Computed values

formula & symmetry & case & method & d$_{min}$(F–F) [Å] \\
\hline
Ag$_2$Cu$_4$O$_7$F & C2, No. 5 & well-separated dopants & DFT-r2SCAN & 3.499 \\
Ga$_7$Al$_7$O$_{12}$F$_2$ & R$\bar{3}$, No. 148 & well-separated dopants & DFT-r2SCAN & 4.428 \\
Rb$_2$Sr$_4$Bi$_2$O$_9$F & Pmmm, No. 47 & intermediate pair & DFT-r2SCAN & 4.319 \\